Calculated properties

| Compound | Symmetry | System | Method | Remark | Result |
|---|---|---|---|---|---|
| TaN | P-6m2 | isolated [0001] nanowire with a diameter of 1.07 nm, made, 24 atoms/cell, cell formula Ta12N12, 300 K, I ∥ wire axis | PBEsol + non-self-consistent spin-orbit coupling on rescaled r2SCAN geometries | not checked against measurements; functionals differ widely on its moments | ballistic Landauer conductance at μ − EF = -0.2 eV 6.83 G₀; ballistic Landauer conductance at μ − EF = -0.1 eV 9.75 G₀; ballistic Landauer conductance at μ − EF = +0.1 eV 7.46 G₀; ballistic Landauer conductance at μ − EF = +0.2 eV 8.78 G₀ |
| Mo2N | I41/amd | free-standing 0.46 nm diameter [100] nanowire, 6 atoms per repeat, as Mo4N2, 300 K, current along the wire | PBEsol on rescaled r2SCAN geometries | not checked against measurements; run without spin, though it may be magnetic | ballistic conductance 2.21 G₀; Sharvin conductance per unit cross section GSh/A 1.03 ×10¹⁵ S/m²; ballistic conductance per area normalized to the bulk value 1.08; fraction of bulk conductivity at the same constant scattering time 1.11 |
| IrAl | Pm-3m | free-standing 0.98 nm diameter [110] nanowire, 24 atoms per repeat, as Al12Ir12, 300 K, current along the wire | PBEsol + non-self-consistent spin-orbit coupling on rescaled r2SCAN geometries | not checked against measurements | ballistic Landauer conductance at μ − EF = -0.2 eV 5.88 G₀; ballistic Landauer conductance at μ − EF = -0.1 eV 5.62 G₀; ballistic Landauer conductance at μ − EF = +0.1 eV 5.89 G₀; ballistic Landauer conductance at μ − EF = +0.2 eV 5.99 G₀ |
| AlCo | Pm-3m | isolated [110] nanowire with a diameter of 0.46 nm, made, 6 atoms/cell, cell formula Al3Co3, 300 K, I ∥ wire axis | GGA-PBEsol | not checked against measurements; partly reconstructed from the ideal cut | ballistic Landauer conductance at μ − EF = -0.2 eV 1.45 G₀; ballistic Landauer conductance at μ − EF = -0.1 eV 1.97 G₀; ballistic Landauer conductance at μ − EF = +0.1 eV 2.09 G₀; ballistic Landauer conductance at μ − EF = +0.2 eV 2.60 G₀ |